| Crystal | Case | Functional | Remark | Bader charge averaged over the cations in cation plane 7 [e] | Bader charge averaged over the cations in cation plane 8 [e] |
|---|---|---|---|---|---|
| orthorhombic (Pca2_1) Hf0.5Zr0.5O2(001) ferroelectric capacitor with W(110) electrodes at zero bias | 8 cation planes thick, ordered alloy, bcc W strained to fit the film, single domain, polarization counted from cubic fluorite, with Sn in place of all the outermost cations at its top interface, polarized away from the top interface, planes counted from the interface that the polarization points away from | r²SCAN+rVV10 | not checked against measurements; an interface reacted | 2.66 | 2.31 |
| orthorhombic (Pca2_1) ZrO2(001) ferroelectric capacitor with W(110) electrodes at zero bias | 8 cation planes thick, bcc W strained to fit the film, abrupt single-domain model, polarization counted from cubic fluorite, with 1/2 O removed and 1/2 N added for each outermost cation at its top interface, polarized toward the top interface, planes counted from the interface that the polarization points away from | r²SCAN+rVV10 | not checked against measurements | 2.67 | 2.26 |